gaseous (diethylamino)trimethylsilane (SiMe3(NEt2)), C atom (bonded to 2 H, N and C; one of 2 alike), isolated gas-phase molecule | r2SCAN+rVV10 | shortest C–H bond length: 1.09 Å | maximum C–H bond length: 1.10 Å | C–N bond length: 1.45 Å | internuclear distance of the carbon-carbon bond: 1.53 Å
bare Ru(0001), reaction Al(iBu)3 → C12H26Al* + H* (by C-H scission; Al(iBu)3 = triisobutylaluminium), 1.57 nm² cell | RPBE//r2SCAN+rVV10 (remark: not checked against measurements) | annealed-surface reaction energy, separated reactants to adsorbed products: 0.32 eV
2H-MoSe2 (P63/mmc) substitutionally doped with rhenium to 3.2×10²⁰ cm⁻³ (2% of the molybdenum sites), ordered uncharged dopants in a bulk layered crystal, r2SCAN+rVV10-optimized lattice of the undoped material, spin-orbit effects ignored | TASK on r2SCAN+rVV10 geometries (remark: not checked against measurements; its carriers are neither clearly free nor bound; the conduction band edge is ill-defined) | doping-induced shift of the lowest sublevel of the split conduction band edge (majority spin): -0.081 eV | share of spectral weight held by the lowest level resulting from the splitting of the majority-spin CBM: 20 % | change in energy on doping of the second-lowest component of the split majority-spin conduction band edge: -0.021 eV | spectral weight of the second-lowest level into which the conduction band edge splits (majority spin): 76 %
bixbyite In2O3, In-site Cu (Cu_In), charge 0, spin 1, on the In site with 6 O at a mean 2.18 Å, about S6 symmetry, nucleus: In with 6 O at 2.14 to 2.23 Å, 6.36 Å from the atom with the most spin, mean of 6 alike | DD-PBE0 on HSE06 geometries (remark: the sign means little, as η is near 1) | quadrupolar coupling constant C_Q of ¹¹⁵In: 103 MHz
monoclinic ZrO2, vacancy–N complex (Va_O–N_O), charge 0, spin 1/2, on the O site with 4 Zr at a mean 2.21 Å and the O site with 3 Zr at a mean 2.09 Å, about C1 symmetry, nucleus: Zr with 6 O at 2.04 to 2.27 Å, with the most spin | DD-PBE0 on HSE06 geometries | Voronoi atomic spin population ρ: 0.294 electrons
bare TiN(100), reaction HexSH → C6H13S* + H* (by S-H scission, with the H going to the surface's N; HexSH = hexanethiol), 1.16 nm² cell | rev-vdW-DF2//r2SCAN+rVV10 (remark: not checked against measurements) | energy change of reaction from isolated reactants to adsorbed products: -1.12 eV
gas-phase dissociation Nb(NMe2)⁻ → Nb⁻ + NMe2 | ωB97M-V//ωB97X-D3(BJ) (remark: not checked against measurements; an atom's spin-orbit lowering may be too small) | ΔE of dissociation at 0 K: 3.24 eV
α-quartz SiO2(0001) surface at a geminal hydroxyl coverage of 9.7 nm⁻², C atom (in C8H25N4Zr; bonded to 3 H and N; one of 8 alike) of reacted Zr(NMe2)4 (turned into C8H25N4Zr (with H from the slab, on O)), surface concentration Γ = 0.70 nm⁻² | r2SCAN ΔSCF on r2SCAN+rVV10 geometries (remark: not checked against measurements; other products may be lower) | C 1s core-electron binding energy shift (ΔCEBE) from C attached to 3 H and one N in gaseous Zr(N(CH3)2)4: -0.13 eV | initial-state C 1s binding-energy shift vs. C bound to 3 H and N in Zr(NMe2)4(g): 0.47 eV | final-state (screening) part of the C 1s shift (relative to C bonded to 3 H and N in gaseous Zr(NMe2)4): -0.60 eV
SiCl(CH3)3(a) → SiCl(CH3)2(a) + CH3(a) on the iridium (111) surface | RPBE//rev-vdW-DF2 (remark: a lower path, on which other bonds change too, may exist) | transition-state level on the energy profile, with the gas-phase reactant as zero: 1.92 eV
gas-phase dissociative ionization e⁻ + SbH2(tBu) → SbH(tBu)⁺ (rearranged) + H + 2 e⁻ | B2GP-PLYP-D3(BJ)//ωB97X-D3(BJ) (remark: not checked against measurements) | minimum energy thermochemically required for the reaction at 0 K: 10.26 eV
amorphous Al2O3 with 7.2 OH per 100 Å² of surface, Mo(CO)6 adsorbed on a full inhibitor layer of benzotriazole (bound by benzotriazole + OH* → C6H4N3* + H2O; 3.6 per nm²), less one molecule per cell,, A = 1.11 nm², P = 10 Pa | transition-state theory on ωB97M-V//r2SCAN+rVV10 (remark: not checked against measurements; one patch of a glass that a learned potential made; the slab has a lower form; with estimated vibrations) | log10 of the equilibrium site occupancy (fraction of sites) by the intact molecule at 250 °C, neglecting reactions: -5.9
Pca2₁ ZrO2 with 3.12% Ba on cation sites, compensated by vacancies on 1.56% of O sites, coherently strained (111) film, -2% biaxial, disorder represented by one Zr31BaO63 quasirandom cell, single ferroelectric domain, 1-axis long, 3-axis parallel to the fluorite-referenced polarization | DFT-LDA (remark: not checked against measurements) | out-of-plane d33,f of a substrate-clamped film: -4.10 pm/V
gas-phase dissociative electron attachment e⁻ + SbH2Et → SbHEt + H⁻ | B2GP-PLYP-D3(BJ)//ωB97X-D3(BJ) (remark: not checked against measurements) | minimum energy thermochemically required for the reaction at 0 K: 2.22 eV
molecular O2 trapped interstitially in an amorphous In/Ga/Zn oxide, In:Ga:Zn = 1:4:1, adjacent to a void, where the charge 0 state is a triplet O2 molecule with no metal bound to either O | HSE06 hybrid DFT (remark: a learned potential made the glass; not checked against measurements, and a related check on crystals missed; one site in one model) | (2-/0) level's depth below the conduction band minimum: 0.81 eV | (1-/0) level's depth below the conduction band minimum: 0.96 eV | (2-/1-) level's depth below the conduction band minimum: 0.66 eV
Ti in P63/mmc, (01-19) surface, unreconstructed, vicinal to (0001) | LDA on rescaled PBEsol geometries (remark: not checked against measurements) | E_surf: 2.32 J/m² [measured: Ti (Im-3m): mean surface energy 1.7 J/m² (high temperature, near melting point)]
gas-phase reaction TeMe(NMe2) → TeMe + NMe2 | PBE0-D3(BJ) | Te-N internuclear distance to the outgoing ligand in the undissociated reactant: 2.018 Å | total Wiberg-Mayer bond order to the leaving ligand: 0.91 | relaxed force constant of the dissociating bond: 246 N/m | atoms-in-molecules (AIM) charge on the leaving ligand in the reactant: -0.43 e | ΔE_elec for dissociation into unrelaxed fragments: 200 kJ mol⁻¹